DFT results

| Compound | Case | Functional | Remark | Result |
|---|---|---|---|---|
| bare hexagonal La2O3(0001) | F atom (bonded to 3 La of the surface; F-surface La 2.51 to 2.62 Å; one of 2 alike) of reacted hexafluorobutadiene (split into 3 × F (on La) and C4F3 (on La and O)), coverage 0.83 per nm² | r2SCAN on r2SCAN+rVV10 geometries | other products may be lower | Bader charge on F in the ground state -0.82 e; CLS_max − CLS_min for F 1s over like atoms (initial state) 0.11 eV |
| bare anatase TiO2(101) | F atom (bonded to N; one of 3 alike) of intact adsorbed NF3, coverage 0.86 per nm² | r2SCAN on r2SCAN+rVV10 geometries | at best metastable, as a reacted form is lower; less sure, as electrons probably drifted into a level that the hole pulls down | final-state partial charge on F from Bader analysis, including the charge of the core hole 0.22 e; adsorbate's uptake of Bader electrons in response to core ionisation (overstates the charge transfer) 0.18 |